Calculations on ordered Zr₀.₅Ti₀.₅Pd₇ (P4/mmm) with r2SCAN+SOC yield a density of states within about 0.4 eV of the Fermi level of 0.889 states/eV per atom.
Calculations on W substituting for Cu in Cu3AsS4 (P-43m) (1 in 12) with DFT (PBEsol) yield a substitution energy of 0.4 eV.